crystal	symmetry	functional	limiting barrier from rutile TiO2 by HSE06 [eV]	barrier for holes from rutile TiO2 by HSE06 [eV]	barrier for electrons from rutile TiO2 by HSE06 at the most stable face [eV]
CsGeBr3 (101)	P2_12_12_1, #19	band alignment (HSE06, as a correction to r²SCAN+rVV10)	-2.27	-2.27	2.58